Simulation summary

When Mg4ThTi5O16(112) (Cm, No. 8) is calculated with r²SCAN, the surface energy per unit area is 0.87 J/m2.
When Ta4N5(100) (I4/m, No. 87) is calculated with PBEsol, the surface energy per unit area is 2.00 J/m2.
When Na6GaAs3(1-10) (P-1, No. 2) is calculated with r2SCAN+rVV10 (remark: perhaps lowered by a distortion), the surface energy per unit area is 0.45 J/m2.
We ran r2SCAN+rVV10 on Ba12Ga3O4(110) (Im-3, No. 204) and found that its surface energy per unit area is 0.48 J/m2.
When calcium-ferrite-type CaGa2O4(100) is calculated with r²SCAN, the surface energy per unit area is 1.30 J/m2.
We ran r²SCAN on BaZn(110) (Pm-3m, No. 221) and found that its surface energy per unit area is 0.47 J/m2.
We ran r²SCAN on RbNbSBr4(001) (P4/n, No. 85) and found that its surface energy per unit area is 0.08 J/m2.
We ran r2SCAN+U+rVV10 on Cu(IO3)2(100) (P21, No. 4) and found that its surface energy per unit area is 0.62 J/m2.
When BeAl2O4(210) (Pnma, No. 62) is calculated with r2SCAN+rVV10, the surface energy per unit area is 2.40 J/m2.
We ran r²SCAN on Mo2Si(101) (I4/mcm, No. 140) and found that its surface energy per unit area is 2.46 J/m2.
When the (101) surface of LiAlSe2 (I-42d) is calculated with r2SCAN+rVV10, the surface energy per unit area is 0.66 J/m2.
When the (100) surface of KBaBiWO6 (F-43m) is calculated with r²SCAN, the surface energy per unit area is 0.64 J/m2.
We ran r²SCAN on AgMgF3(01-15) (R-3c, No. 167) and found that its surface energy per unit area is 0.77 J/m2.
We ran r2SCAN+rVV10 on antiperovskite Y3InC(110) and found that its surface energy per unit area is 1.56 J/m2.
We ran r²SCAN on the (210) surface of HfCoGe (Pnma) and found that its surface energy per unit area is 1.96 J/m2.
When the (101) surface of BeSiAsP (I212121) is calculated with r2SCAN+rVV10, the surface energy per unit area is 1.31 J/m2.